Simulation summary

pristine TiC(100) against an amorphous SiO2 surface carrying 4.1 OH groups per nm², initial uptake of HfCl4 after the inhibitor (dimethylamino)trimethylsilane (100 Pa; a full layer wherever it stays), precursor at 10 Pa by transition-state theory on r²SCAN+rVV10 (no better than guessing on published processes) (remark: this method missed its lab check on sticking probabilities; first steps on ideal surfaces, not a film's selectivity; one patch of a glass that a learned potential made; the slab has a lower form; this approach missed its lab check on selectivity; uptake on SiO2 may be too high; uptake on TiC(100) may be too high) → decades of uptake selectivity, TiC(100) over SiO2, at 150 °C 13.7, decades of uptake selectivity, TiC(100) over SiO2, at 250 °C 12.0